Formula, Symmetry, Functional, Formation energy [eV per atom]
AgAu3Pd4, C2/m, MACE-MPA-0 (machine-learned potential), -0.06